DFT results

CaRuCuSi2, (100)-oriented film, thickness ≈ 8 Å, Mg substituted for the outermost Ca; HSE; work function Φ 4.45 eV
ScCuSe2 (P3m1, No. 156); GGA-PBEsol; formation energy -1.11 eV atom⁻¹
Au2Zn3 (Fdd2, No. 43); PET-MAD-S 1.6 (machine-learned potential); cell volume per atom 15.6 A^3/atom
Mg4Ag2Cu (R-3m, No. 166), neutral silver vacancy, 28-atom host supercell, chemical potentials taken from the elemental phases; HSE (remark: doubtful: it includes the strain energy of another functional's geometry); formation enthalpy 0.75 eV
NbPt2Pd6(001) surface (C2/m, No. 12), 5.9-Å-thick slab; HSE; calculated band gap 0.00 eV
Sc2AgSi2 (P4/mbm, No. 127), neutral interstitial xenon atom, 30-atom supercell; r²SCAN+SOC; DOS within ~0.4 eV of EF 0.376 states/eV per atom
BaLaTe2(10-10) surface (R-3m, No. 166), 6.7-Å-thick slab; r²SCAN; average nearest-neighbor distance 3.230 angstrom; distance between the top and bottom atomic planes of the slab 6.657 angstrom; shortest interatomic distance d_min 3.126 angstrom
Pd2Si (P31m, No. 157), substitutional antimony impurity at the silicon site (site 2 of 2), substituted fraction x = 1/9; r²SCAN; unit cell dimension a 6.574 angstrom; c-axis length 3.484 angstrom; average distance from the dopant site to its 9 nearest neighbors 2.726 angstrom; volumetric strain based on volume per atom 2.659 %
Mg3Sn5O8 (Pm, No. 6), neutral tin vacancy (site 5 of 5), 32-atom supercell; HSE12; calculated gap between the highest occupied and lowest unoccupied levels 0.784 eV
Rb2NiSb2, (100) film, about 7 Å thick (on the ordered crystal's own axes), with As for the outermost Sb; HSE; calculated band gap 1.45 eV
SnGe5SSe5 (Pm, No. 6), neutral sulfur-on-germanium antisite defect (site 3 of 5), 24-atom supercell; r²SCAN; average outward breathing displacement of the defect's nearest neighbours 0.275 angstrom; greatest distance moved by any host atom 0.572 angstrom
AgAuS2 (P21/c, No. 14); r²SCAN; unit cell dimension a 6.171 angstrom; length of lattice vector b 8.832 angstrom; c-axis length 6.443 angstrom
YPd5Te (P4/mmm), La substituting for Y, 1 in 4; DFT-LDA; DOS within ~0.4 eV of EF 0.371 states/eV per atom
RhInBi (F-43m, No. 216); MACE-MPA-0 (machine-learned potential) (remark: without LO-TO splitting); highest-frequency Γ mode without LO–TO splitting 121 cm⁻¹
KBiSTe (R3m), P substituting for Te, 1 in 7; r²SCAN; unit cell dimension a 4.312 angstrom; c-axis length 23.56 angstrom; average distance from the dopant site to its 3 nearest neighbors 2.732 angstrom; volumetric strain based on volume per atom -1.101 %
Ni3Cu3Al2 (R3m, No. 160), neutral aluminum-on-copper antisite defect (next to 4 Al, 1 Cu and 3 Ni), 32-atom supercell; HSE; DOS within ~0.4 eV of EF 0.332 states/eV per atom